Computed values

Al$_3$Mg$_3$N$_5$ (space group Pc) | derived from DFT (r2SCAN) | band gap of the r2SCAN starting point for G0W0 2.86 eV
Ti$_2$K$_5$F$_{13}$ (space group Cm) | derived from DFT (r2SCAN) | band gap of the r2SCAN starting point for G0W0 3.31 eV
ReSi18(NH)9(NH2)N20 (space group P1) | derived from DFT (r2SCAN) | band gap of the r2SCAN starting point for G0W0 1.89 eV